{"compound": "LaCu3Cr4O12", "space_group": "Im-3", "method": "r²SCAN+U", "computed least direct gap [eV]": 0.71, "computed band gap with spin-orbit coupling [eV]": 0.54}
{"compound": "Sr2Mn3O8", "space_group": "C2/m", "method": "HSE06", "computed least direct gap [eV]": 3.37}